Computed values

compound & symmetry & system & functional & result & observed \\
\hline
InN & - & (11-20)-oriented surface, 8.8 Å film & GGA-PBEsol & EA 5.00 eV & InN (P63mc): electron affinity = 5.8 eV \\
CsTlClI & No. 99 & - & r²SCAN & lattice parameter along the a axis 4.936 Å; c-axis lattice parameter 7.672 Å; ρ 4.439 g cm⁻³; mean distance to the closest neighbouring atom 3.237 Å; separation of the closest pair of atoms 2.957 Å & - \\
ordered Zr₀.₅Ti₀.₅O₂ & No. 88 & - & SevenNet-0 (machine-learned potential) & volume 11.0 A^3/atom & - \\
ordered Hf₀.₅Zr₀.₂₅Ti₀.₂₅O₂ & No. 6 & neutral O-site vacancy (V_O) (site 2 of 8), 24-atom cell, from the pure elements & MACE-MPA-0 (machine-learned potential) & defect formation energy 5.86 eV & - \\